r2SCAN+rVV10 run on (023)-oriented Sc4GeS2 surface [Cmcm, orthorhombic] finished: surface formation energy = 1.26 J/m²
r2SCAN meta-GGA run on ScTi2N2 [R-3m], neutral N vacancy finished: net moment change per monovacancy (ΔM_vac) = 0.00 μB